| Compound | Case | Functional | Remark | E_seg relative to a substitutional site in bulk Ru (negative if bound) [eV] |
|---|---|---|---|---|
| hcp Ru (11-24)[1-100] symmetric tilt grain boundary containing Ti | most favorable interstitial site, 1 solute per 0.65 nm² of boundary | r2SCAN | this method missed its lab check | 0.89 |